DFT results

free-standing (101) slab of tetragonal (P42/nmc) ZrO2 with 6 cation layers, orientation given for a 3.6 × 3.6 × 5.2 Å bulk cell, uncapped, calcium doping in the outermost cation plane, 1 Ca in place of Zr with 1 oxygen vacancy per 45 Å² cell; LDA on r2SCAN+rVV10 geometries (remark: not checked against measurements); doping energy per Ca atom, rock-salt CaO source and m-ZrO2 sink -1.236 eV per Ca; vacuum-level offset of the doped film minus that of the undoped film (dopant-side face relative to the opposite face) -0.53 eV